DFT results

LC-ωPBE gives an O vacancy near the interface of SiO2 on the (0001) and (000-1) faces of 4H-SiC (3.5 Å into the amorphous SiO2 from interface 1, the Si face, (0001), of 4H-SiC against SiO2, total charge 0, reaction: Si-Si + a free H atom → Si• + H-Si, or a bridge of H) (remark: one path at one site in one model; the products have a lower arrangement; not checked against measurements) a final-state total energy relative to the neutral site and atomic H in vacuum of -1.72 eV.